1. [Fe(C₆H₅N₃)₂(H₂O)₄]³⁺(aq), octahedral, sextet, ligand bound by 2 ring N, protonated at ring N ×2; ligand, in any protonation state: benzotriazole: B3LYP-D4/C-PCM with 12 explicit outer waters mean iron–ring nitrogen bond length 2.130 Å, mean iron–oxygen distance for inner-sphere water ligands 2.032 Å, number of H-bonds donated by the solute to the outer waters 10, number of H-bonds accepted by the solute from the outer waters 3